{"formula": "Sc2HfPt9", "sg": "P4/mmm", "xc": "r2SCAN meta-GGA", "ρλ figure of merit along the worst transport axis [×10⁻¹⁶ Ω m²]": 15.8}
{"formula": "lanthanum ruthenium rhodium phosphide (La2RuRh3P4)", "sg": "P-4m2", "xc": "r2SCAN meta-GGA", "mean atomic volume [Å³/atom]": 17}
{"formula": "Sr3La3Zn2RuO12", "sg": "Cm", "xc": "r2SCAN meta-GGA", "CBM effective mass [mₑ]": 12.00}
{"formula": "C17H13NO3", "sg": "P-1", "xc": "r2SCAN+rVV10", "C 2p PDOS per atom integrated over occupied states": 2.7, "mean energy of the filled carbon 2p states measured from the valence band edge [eV]": -4.78, "H 1s PDOS per atom integrated over occupied states": 0.7, "mean energy of the filled hydrogen 1s states measured from the valence band edge [eV]": -5.48, "O 2p PDOS per atom integrated over occupied states": 4.5, "mean energy of the filled oxygen 2p states measured from the valence band edge [eV]": -3.61}
{"formula": "V9Mn2 intermetallic", "sg": "C2/m", "xc": "r2SCAN meta-GGA", "V 3d PDOS at EF (states/eV/V atom)": 0.99, "Mn 3d PDOS at EF (states/eV/Mn atom)": 0.51}
{"formula": "Ca2ZnAl2 intermetallic", "sg": "C2/m", "xc": "r2SCAN meta-GGA", "principal EFG component Vzz at the Zn site [×10²¹ V/m²]": 3.45, "Zn-site field-gradient asymmetry parameter": 0.03, "absolute value of the nuclear quadrupole coupling constant of zinc [MHz]": 10.2, "Zn NQR frequency ν_NQR (highest line) [MHz]": 3.05}
{"formula": "calcium manganese carbide (CaMnC)", "sg": "P4/nmm", "xc": "r2SCAN+rVV10", "second-order elastic constant C11 [GPa]": 189, "second-order elastic constant C12 [GPa]": 57.7, "second-order elastic constant C13 [GPa]": 20.4, "second-order elastic constant C33 [GPa]": 108, "second-order elastic constant C44 [GPa]": 20.1, "second-order elastic constant C66 [GPa]": 104}
{"formula": "lutetium copper silicide (LuCuSi)", "sg": "P63/mmc", "xc": "r2SCAN meta-GGA", "spectral extent of optical hyperbolicity [eV]": 0.17, "mean imaginary dielectric constant ε₂ due to interband transitions at wavelengths of 800 to 2500 nm": 33}